[r2SCAN+rVV10 with HSE06 band edges] hexagonal AgCoO2(10-10)/cubic Ge(110): valence offset (film less substrate) = -1.86 eV, conduction offset (film less substrate) = 0.265 eV
[r2SCAN+rVV10] tetragonal BaTiO3(110) covered by hexagonal AgCoO2(10-10): work of separation = 0.839 J/m², shortest distance across = 2.02 Å, interface dipole = 1.01 eV
[r2SCAN+rVV10 with HSE06 band edges] face-centered cubic Pt(111)/vacancy-ordered double perovskite Cs2ZrCl6(111) interface (remark: this method failed a lab check: a barrier's change between two metals on one substrate): electron barrier = 1.98 eV, hole barrier = 2.95 eV
[r2SCAN+rVV10 with HSE06 band edges] rutile-type CoF2(100)/tetragonal Cs2HgO2(001): valence offset (film less substrate) = -2.56 eV, conduction offset (film less substrate) = -1.00 eV
[r2SCAN+rVV10] triclinic In4Sn3O12(001) covered by B2 NdHg(110), lattice match 2: shortest distance across = 2.24 Å, interface dipole = -1.22 eV
[r2SCAN+rVV10] tetragonal BaNb4O6(001) covered by rhombohedral B13C2(01-15): work of separation = 1.90 J/m², shortest distance across = 1.48 Å, contact potential = 1.65 eV
[a dielectric-dependent hybrid with spin–orbit coupling] junction between SrHfO3 and Sr0.5Pb0.5HfO3 grown on KTa0.75Nb0.25O3(001): hole barrier from the first layer into the second = -1.18 eV, theoretical first layer's gap = 6.31 eV, theoretical second layer's gap = 3.88 eV
[r2SCAN+rVV10] I4/mmm In(110) on Fd-3m LaPt2(111), fit 4: work of separation = 2.42 J/m², shortest distance across = 2.69 Å, contact potential = 0.323 eV